Computed values

With PBE, we obtain for the GaAlN2(11-20) surface (P3m1, #156) (thickness t = 9.5 Å) an ionization potential (IP) of 5.80 eV.

With HSE06, we obtain for a sheet of BiSbSe3 (R3m, #160) (number of layers: 3) (remark: doubtful) an ionization potential (IP) of 5.64 eV.